rutile SnO₂ (space group P4₂/mnm), Ta dopant on a Sn site complexed with an Al dopant on a Sn site, charge +1, spin 1/2, about Cs symmetry, nucleus: Sn with 6 O at 2.03 to 2.25 Å, 2.25 Å from the atom with the most spin; r2SCAN on HSE06 geometries (remark: the isotropic part lacks core polarization); ¹¹⁹Sn isotropic hyperfine parameter 101 MHz; A_dip(¹¹⁹Sn) (A∥ = A_iso + 2A_dip) 5.28 MHz